1. hexagonal KCa(CO3)F [#187]: r2SCAN ΔE_f -2.6 eV atom⁻¹
2. orthorhombic CsZnPSe4 [#23]: r2SCAN+rVV10 ΔE_f -0.7 eV atom⁻¹
3. monoclinic Y3Rh2B14 [#10]: r2SCAN ΔE_f -0.6 eV atom⁻¹
4. monoclinic Hg2NbCl7 [#8]: r2SCAN+rVV10 ΔE_f -1.2 eV atom⁻¹
5. hexagonal TcP [#194]: r2SCAN ΔE_f -0.5 eV atom⁻¹
6. tetragonal W(PO4)N [#99]: r2SCAN ΔE_f -1.9 eV atom⁻¹
7. trigonal NaBeAlF6 [#163]: r2SCAN ΔE_f -3.5 eV atom⁻¹
8. trigonal CaAl2C2 [#164]: PBEsol ΔE_f -0.2 eV atom⁻¹
9. orthorhombic RbNa3Mg4F12 [#63]: PBEsol ΔE_f -3.2 eV atom⁻¹
10. rhombohedral Te2ICl [#160]: vdW-DF-cx ΔE_f -0.2 eV atom⁻¹
11. tetragonal K2Mn2SbP [#99]: r2SCAN ΔE_f -0.6 eV atom⁻¹
12. monoclinic VO2F [#9]: r2SCAN ΔE_f -2.6 eV atom⁻¹
13. rhombohedral Li3TlCl6 [#146]: r2SCAN+rVV10 ΔE_f -1.6 eV atom⁻¹
14. 2H-ZnSe: r2SCAN ΔE_f -0.8 eV atom⁻¹ [observed: ZnSe (F-43m): formation enthalpy -163 kJ/mol (298 K)]
15. cubic KMo2O6 [#225]: r2SCAN ΔE_f -2.1 eV atom⁻¹
16. cubic LiYZn2 [#225]: PBEsol ΔE_f -0.2 eV atom⁻¹
17. LaCd [Pmma]: PBEsol ΔE_f -0.3 eV atom⁻¹
18. orthorhombic NaBO2 [#36]: r2SCAN ΔE_f -2.4 eV atom⁻¹ [observed: NaBO2 (R-3c): formation enthalpy -975.7 kJ/mol (298 K)]
19. tetragonal NaAgBr2 [#123]: r2SCAN ΔE_f -1.1 eV atom⁻¹
20. rhombohedral BaTiO3: r2SCAN ΔE_f -3.4 eV atom⁻¹ [observed: BaTiO3 (P4mm): formation enthalpy -1659.8 kJ/mol, or -3.4405 eV/atom (298 K)]
21. orthorhombic CsCuO [#62]: r2SCAN ΔE_f -1.1 eV atom⁻¹
22. orthorhombic DySbOSe2 [#31]: r2SCAN ΔE_f -1.9 eV atom⁻¹
23. orthorhombic Cs2LiF3 [#63]: r2SCAN ΔE_f -2.9 eV atom⁻¹
24. tetragonal Cd7Te6Br2 [#115]: r2SCAN+rVV10 ΔE_f -0.6 eV atom⁻¹
25. tetragonal Cs2AlBrF4 [#123]: r2SCAN+rVV10 ΔE_f -3.3 eV atom⁻¹
26. hexagonal CaY2Co2 [#187]: r2SCAN ΔE_f -0.1 eV atom⁻¹
27. Li2Cu3Al [R-3m]: r2SCAN ΔE_f -0.1 eV atom⁻¹
28. hexagonal Ba2CaCl6 [#189]: r2SCAN ΔE_f -2.9 eV atom⁻¹
29. tetragonal KF3 [#127]: r2SCAN+rVV10 ΔE_f -1.6 eV atom⁻¹
30. tetragonal Pd4Cu3In [#123]: r2SCAN ΔE_f -0.3 eV atom⁻¹
31. InAlSe3 [Cmc21]: HSE06+D3 ΔE_f -0.8 eV atom⁻¹
32. CdSb2O6 [P-31m]: PBE ΔE_f -1.3 eV atom⁻¹